Computed values

t-Hf0.5Zr0.5O2 (001) slab in vacuum (P42/nmc, 4 cation layers), indices based on a 3.6 × 3.6 × 5.2 Å unit cell, alternating Hf/Zr layers, 2 substitution(s) of 2 F for one O per 26 Å² on each side
functional: one-shot HSE06 on r²SCAN+rVV10 orbitals and geometries
remark: not checked against measurements; the film left that phase as it relaxed, and what it became depends on the search; the k-mesh can miss a band edge
mean ionization potential (IP) of the top and bottom surfaces: 9.35 eV
χ (mean of both faces): 3.21 eV
theoretical bandgap (counting any surface states): 6.14 eV

m-HfO2 (110) slab in vacuum (P21/c, 8 cation layers), 1 O adsorbed as peroxide per 38 Å² cell on each surface
functional: HSE06 on r²SCAN+rVV10 geometries
remark: this method missed its lab check; the k-mesh can miss a band edge
E_vac − E_VBM(bulk) averaged over both surfaces: 7.30 eV

slab model of the orthorhombic Pbcn ZrO2 (010) surface (free-standing, 5 cation layers), bare slab, Miller indices for a 5.0 × 5.6 × 5.2 Å cell
functional: r²SCAN+rVV10
remark: the same calculation in HSE06 missed its lab check; the Pbcn crystal isn't quite a minimum; it may have no barrier to the lower form; only metastable; the k-mesh can miss a band edge
bulk-referenced IP of the surface with the higher vacuum energy: 5.20 eV
IP (bulk VBM, lower-vacuum-level side): 5.17 eV